First-principles data

1. amorphous SiO2 with 4.1 OH per nm², C atom (in C6H16HfN2; bonded to 2 H, N and C; one of 2 alike) of the adsorbed product of the step O-H* + O-Hf(NEtMe)3* → (O)2Hf(NEtMe)2* + HNEtMe (earlier: Hf(NEtMe)4 binds at O-H and loses NEtMe as HNEtMe), coverage 0.69 per nm²: r2SCAN ΔSCF on r2SCAN+rVV10 geometries (remark: its lab check passed, but had no case like this; one small patch, and a learned potential made the glass; the surface is metastable, as it has a lower form; the product may have lower forms) C 1s core-level binding energy (CLBE, from the surface's pre-adsorption vacuum level, aligned to one measured peak) 291.02 eV
2. monoclinic HfO2(-111) hydroxylated to 2.3 bridged and 2.3 terminal OH groups/nm², C atom (bonded to 3 H and C; one of 3 alike) of intact adsorbed NEt3, coverage 0.76 per nm²: HSE06 ΔSCF on r2SCAN+rVV10 geometries (remark: its lab check passed, but had no case like this) C 1s core-level binding energy (CLBE, from the surface's pre-adsorption vacuum level, aligned to one measured peak) 290.32 eV
3. pristine ruthenium (0001) substrate, C atom (in C14H17Ru; bonded to 3 C and Ru; C-C 1.44 to 1.50 Å, C-Ru 2.18 Å) of the adsorbed product of the step Ru(EtCp)2 → C14H17Ru* + H* (Ru(EtCp)2 dissociates at a C-H bond of an ethyl's CH3), coverage 0.99 per nm²: r2SCAN ΔSCF on r2SCAN+rVV10 geometries (remark: its lab check passed, but had no case like this; the product may have lower forms) Fermi-referenced C 1s XPS binding energy calibrated to a single measured peak 285.36 eV
4. pristine molybdenum (110) substrate, C atom (bonded to O and W, and to 3 Mo of the surface; C-O 1.36 Å, C-W 2.46 Å, C-surface Mo 2.03 to 2.30 Å; one of 2 alike) of intact adsorbed W(CO)6, coverage 0.89 per nm²: PBEsol ΔSCF on r2SCAN+rVV10 geometries (remark: its lab check passed, but had no case like this; partly dissociated, with a bond stretched by over 18%) Fermi-referenced C 1s XPS binding energy calibrated to a single measured peak 284.56 eV